compound, space group, method, average Bader volume of Na [Å^3], average Bader volume of Li [Å^3], average Bader volume of Sb [Å^3], average Bader volume of O [Å^3]
Li2Na3SbO5, C2/m, r2SCAN, 8.6, 3.4, 9.3, 17.2